Simulation summary

formula; symmetry; case; functional; remark; defect formation energy [eV]
SnSiO4; I4_1/amd; neutral missing Si atom (v_Si), 36-atom supercell, elemental reference states; r²SCAN; doubtful: it includes the strain energy of another functional's geometry; 14.53
La-Pb compound LaPb3; P4/mmm; neutral missing La atom (v_La), in-plane strain: +1% biaxial, plane: (001), cell size: 32 atoms, μ_La at the La-rich limit; SevenNet-l3i5 (machine-learned potential); -; 2.32